Computed values

With PET-OMat-S (machine-learned potential), we obtain for Ti₆W₅Ru in #71 a lowest optical phonon at the zone centre (negative if imaginary) of 73.89 cm⁻¹.